Calculated properties

| Compound | Case | Theory | Remark | Ground-state QTAIM charge of Ta [e] | Bader charge on Ta in the core-hole state, including the charge of the hole [e] | Gain in QTAIM electron population of the adsorbate due to the core hole (exaggerates the charge transfer) |
|---|---|---|---|---|---|---|
| α-cristobalite SiO$_2$ (101) with silanol number α$_{OH}$ = 4.9 nm⁻² (single silanols) | Ta atom (in C2H5Cl3Ta; bonded to C and 3 Cl, and to 2 O of the surface) of the adsorbed product of the step O-TaCl4* + BEt3 → O-TaEtCl3* + BEt2Cl (earlier: TaCl5 binds at O-H and loses Cl as HCl), coverage 0.61 per nm² | r²SCAN on r²SCAN+rVV10 geometries | the product may have lower forms | 2.57 | 2.29 | 0.32 |